Computed values

compound & case & functional & distance from the Au atom to its nearest neighbour, Sb (charge -1) [Å] \\
\hline
rhombohedral Sb$_2$Te$_3$ & Au in an interstitial position & r2SCAN+rVV10 & 2.60 \\